Computed values

With ωB97M-V//ωB97X-D3(BJ), we obtain for an intermediate of the gas-phase ligand exchange RhCp(CO)2 + Al(CH3)3 → Rh(CH3)(CO)2 + Al(CH3)2Cp (singlet, not on the pathway, new bonds present alongside those to be cleaved) (remark: not checked against measurements) a H − H(separated reactants) at 298 K of 18.8 kJ/mol. With PBE0-D3(BJ)//ωB97X-D3(BJ), we obtain for the reactant complex of the gas-phase ligand exchange InCl3 + Zn(C2H5)2 → In(C2H5)Cl2 + Zn(C2H5)Cl (singlet) (remark: not checked against measurements) a H − H(separated reactants) at 298 K of -35.0 kJ/mol. Calculations on the product complex of the gas-phase reaction Al(CH3CH(CH3)O)(CH3)2 + Si(NH2)4 → Al(CH3CH(CH3)O)(CH3)(NH2) + Si(CH3)(NH2)3 (singlet; second reactant: a molecular model of an amino group; surface modeled: silicon nitride) with PBE0-D3(BJ)//ωB97X-D3(BJ) (remark: not checked against measurements) yield a H − H(separated reactants) at 298 K of -133.7 kJ/mol. Calculations on the product complex of the gas-phase silylation RhCp(CO)2 + SiH4 → Rh(SiH3)(CO)2 + CpH (singlet state) with PBE0-D3(BJ)//ωB97X-D3(BJ) (remark: not checked against measurements) yield a H − H(separated reactants) at 298 K of 13.6 kJ/mol. Calculations on the encounter complex for gas-phase conversion of VOCl₃ and AlH₃ into VH(O)Cl₂ and AlH₂Cl by ligand exchange (singlet state) with ωB97M-V//ωB97X-D3(BJ) (remark: not checked against measurements) yield a H − H(separated reactants) at 298 K of -61.0 kJ/mol. With ωB97M-V//ωB97X-D3(BJ), we obtain for the product complex of the gas-phase ligand exchange RhCl(CO)2 + SiH2Cl2 → RhH(CO)2 + SiHCl3 (singlet) (remark: not checked against measurements) a H − H(separated reactants) at 298 K of -111.5 kJ/mol. Calculations on the reactant complex of the gas-phase reaction Ru(C2H5)Cp(CO) + SiH3OH → RuH(OSiH3)(C2H5)Cp(CO) (singlet; second reactant: a molecular model of a lone silanol, in its smallest model; surface modeled: silica) with PBE0-D3(BJ)//ωB97X-D3(BJ) (remark: not checked against measurements) yield a H − H(separated reactants) at 298 K of -30.6 kJ/mol. Calculations on the reactant complex of the gas-phase reaction Hf(N(CH3)2)4 + Si(OH)(NH2)3 → Hf(OSi(NH2)3)(N(CH3)2)3 + HN(CH3)2 (singlet; second reactant: a molecular model of a silanol on nitride; surface modeled: silicon nitride) with PW6B95-D3(BJ)//ωB97X-D3(BJ) (remark: not checked against measurements) yield a H − H(separated reactants) at 298 K of -60.4 kJ/mol. Calculations on the reactant complex of the gas-phase reaction HF + Si(NH2)(OSiH3)3 → NH3 + SiF(OSiH3)3 (singlet; second reactant: a molecular model of an amino group on oxide; surface modeled: silicon oxynitride) with PW6B95-D3(BJ)//ωB97X-D3(BJ) (remark: not checked against measurements) yield a H − H(separated reactants) at 298 K of -42.1 kJ/mol. With PW6B95-D3(BJ)//ωB97X-D3(BJ), we obtain for the product complex of the gas-phase protolysis WH2Cp2 + N2H4 → WH2(NH2NH)Cp + CpH (singlet state) (remark: not checked against measurements) a H − H(separated reactants) at 298 K of 72.3 kJ/mol. With PBE0-D3(BJ)//ωB97X-D3(BJ), we obtain for the reactant complex of the gas-phase reaction HfCpCl3 + SiH3OSiOSiH3 → Hf(SiCl(OSiH3)2)CpCl2 (singlet; second reactant: a molecular model of a twofold Si, which is a silylene; surface modeled: silica) (remark: not checked against measurements) a H − H(separated reactants) at 298 K of -53.9 kJ/mol. Calculations on the Rh(CH₂CHCH₂)(CO)···SiH₂Cl₂ precursor complex on the gas-phase oxidative-addition pathway to RhH(CH₂CHCH₂)(SiHCl₂)(CO) (singlet state) with PW6B95-D3(BJ)//ωB97X-D3(BJ) (remark: not checked against measurements) yield a H − H(separated reactants) at 298 K of -101.6 kJ/mol.